Computed values

[r²SCAN] tetragonal GaAg2BTe4 (I-4), (101) slab: surface energy σ = 0.28 J/m^2
[r²SCAN] BaCa2PN (P63/mmc), (10-10) surface: surface energy σ = 0.74 J/m^2
[r²SCAN] monoclinic V2U2C3 (C2/m), (100) slab: surface energy σ = 2.18 J/m^2
[r²SCAN] BeGa2O4 (I-4), (121) surface: surface energy σ = 1.19 J/m^2